First-principles data

## substitutional W_Si near the interface of Si4O5N2 with an Si(001) substrate, 1.4 Å into the amorphous Si4O5N2 from interface 2, at a site bonded to 1 N + 3 O
HISS results
remark: one site in one model; shallow levels aren't counted; includes a wider rearrangement of the stack; its rebonding leaves an atom further out short of a bond
stable charge with the Fermi level at the VBM of Si: 1 e
stable charge with the Fermi level at the CBM of Si: -1 e

## single adatom of W on Al(111) with one quarter of its top-layer sites taken by Mn
GGA-PBEsol results
remark: the adatom is metastable, as it's lower once it enters or rearranges the surface; the adatom is partly embedded, or the surface buckles under it; the added element's arrangement is assumed
energy change on exchange with a surface atom: -0.928 eV

## HfO2/SiO2 on s-Si0.75Ge0.25(001) (pseudomorphic to Si), O atom (bonded to 2 Si at 1.65 to 1.66 Å with an angle of 142°; 2.1 Å from the defect's centre; 0.1 Å into the Si0.75Ge0.25 from the Si0.75Ge0.25/SiO2 interface at the channel's upper face) at a Si dangling bond (backed by one Ge, one O and one Si) with added F (charge 0; 0.2 Å into the Si0.75Ge0.25 from the Si0.75Ge0.25/SiO2 interface at the channel's upper face) in a stack
r2SCAN ΔSCF on HSE06 geometries results
remark: atoms' shifts narrowly missed their lab check; one small model of the interface; the alloy is an ordered stand-in; includes this model's interface dipole
core-level O 1s binding-energy shift (relative to the mean line inside the amorphous SiO2 on the channel's upper face without the defect): -0.82 eV

## cubic Al1 As1 (space group F-43m), in shear on (111) along [-1-12], other stresses relaxed
r²SCAN results
remark: past the first instability in r2SCAN
lowest phonon frequency (over a small supercell's wavevectors without the translations, negative if imaginary, at 31.5% shear strain): -0.59 THz

## 4H-SiC (space group P63mc), point defect Ir_C, 4H polytype, quasi-cubic (k) C site, charge -1, Ir relaxed off the site, no free-carrier scattering, 1e20 defects/cm³, averaged over directions
HSE06 (partly with r2SCAN force constants) + T-matrix and Boltzmann transport results
remark: the same calculation in r2SCAN missed its lab check on dopants that give free carriers; the defect's scattering is probably a little low; from a small supercell, whose images affect the defect strongly
reduction of the lattice thermal conductivity at 300 K: 76 %
added thermal resistivity at 300 K: 6.6 m K/kW

## gas-phase dissociative ionization e⁻ + WCl5(OSiMe3) → WCl4(OSiMe3)⁺ + Cl + 2 e⁻
r2SCAN-D4//ωB97X-D3(BJ) results
remark: not checked against measurements
thermochemical threshold energy at 0 K: 10.09 eV

## Ge(OH)3–OGe(OH)3 + H3O⁺(aq) (Ge–O acid hydrolysis, GeO2 cluster model), no further explicit waters, etchant at 1 mol/L, associative path
r2SCAN-D4/SMD//B3LYP-D4 results
remark: this method missed its lab check; with so few waters the barrier may be far off
Gibbs energy barrier at 25 °C (largest rise from the reactants or any minimum reached first): 62.6 kJ/mol
log10 of the Eyring rate per bond in s⁻¹ (25 °C, 1 mol/L of etchant): 1.8

## freestanding (110)-oriented rutile TiO2 (P42/mnm) film 6 cation layers thick, 2×1 cell, bare, doped with 2 Gd for Ti and 1 O vacancy per 38 Å² cell, dopants in the middle layers
one-shot HSE06 on r2SCAN+rVV10 orbitals and geometries results
remark: not checked against measurements; the k-mesh can miss a band edge; 4f levels left out
ionisation energy (face with the higher vacuum level): 8.50 eV
ionisation energy (face with the lower vacuum level): 7.77 eV

## wurtzite AlN (space group P63mc), B on Al's site next to a vacancy of N, charge +2, spin 1/2, about Cs symmetry, nucleus: N with 4 Al at 1.85 to 1.92 Å, 1.85 Å from the atom with the most spin, mean of 2 alike
HSE results
net p spin on the atom (in its PAW sphere): 0.018 electrons

## a-InGaO (In:Ga = 3:1), O atom (bonded to 3 In and 1 Ga at 1.88 to 2.35 Å), defect-free, quenched sample 7
HSE06 on r2SCAN geometries results
remark: such values missed their lab check; a learned potential made the glass
quadrupole coupling C_Q of ¹⁷O: 3.70 MHz

## alpha-Al2O3 (space group R-3c), Pt on Al's site, net spin 1 μB at charge -2 and 0 μB at charge -3
DD-r2SCAN + one-dimensional multiphonon theory with HSE06 coupling results
remark: one charge is never the lowest (negative U); depends on where the coupling is taken; such values missed their lab check badly, and real capture can be far faster
direct multiphonon capture cross-section at 300 K (electron capture at charge -2): 6.4e-23 cm²

## the reaction RhH(PF3)4* → RhH(PF3)3* + PF3* on Rh(111) precovered with 5.7 NH per nm², 1.57 nm² cell
optB88-vdW//rev-vdW-DF2 results
remark: the same calculation in rev-vdW-DF2 missed its lab check on clean surfaces' barriers; any barrier to entering the layer is left out
energy of the transition state relative to the gas-phase reactant: -1.00 eV

## (0001) surface of β-Si3N4 terminated by NH2 (6.0 nm⁻²) and NH (6.0 nm⁻²), etch step (*N)2(*NH)SiF + HF(g) + H2O(g) → (*N)2SiF2···*NH2 + H2O(g) (HF adding across the Si-N back bond (to *NH), with H2O as the proton's relay; biaxially strained by -2%), 1.44 nm² cell
HSE06-D3(BJ)//r2SCAN+rVV10 with a ωB97M-V cluster correction results
remark: not checked against measurements
co-adsorption energy of both molecules before reaction (negative if bound): -1.25 eV

## a-InZnO (In:Zn = 1:3), Zn atom (neighbours O at 1.99, 2.00 and 2.02 Å; H at 1.55 Å; nearest metal Zn at 2.93 Å; 1.55 Å from the defect) at interstitial H (charge -1; as H on metal; nearest metals Zn at 1.5 Å, Zn at 1.8 Å, Zn at 2.1 Å, Zn at 2.7 Å and Zn at 3.1 Å)
r2SCAN ΔSCF results
remark: not checked against measurements; a learned potential made the glass; usually not the lowest form at this charge; without the cell's charged background, about 0.2 eV higher per unit of positive charge
core-level Zn 2p binding-energy shift (relative to its element's mean in the defect-free film): -0.06 eV

## Pb/InSe monolayer with one upper-face Se monovacancy (one Pb atom, no substrate), at the transition state for passing through
r2SCAN+rVV10 results
height above the sheet's mid-plane: -0.06 Å
Bader charge of Pb: 0.51 e
Hirshfeld moment of Pb: 0.00 μB
net spin moment: 0.0 μB
shortest Pb-In distance: 2.74 Å
deformation energy of the sheet: 3.45 eV

## gaseous RhOI, name: iodooxorhodium
G0W0@ωB97X-D3(BJ)//ωB97X-D3(BJ) results
remark: not checked against measurements
binding energy of occupied level 1 (counted from the highest, with levels of like energy grouped): 9.3 eV
binding energy of occupied level 2 (counted from the highest, with levels of like energy grouped): 9.6 eV
binding energy of occupied level 3 (counted from the highest, with levels of like energy grouped): 9.9 eV
binding energy of occupied level 4 (counted from the highest, with levels of like energy grouped): 10.2 eV
binding energy of occupied level 5 (counted from the highest, with levels of like energy grouped): 10.6 eV
binding energy of occupied level 6 (counted from the highest, with levels of like energy grouped): 11.0 eV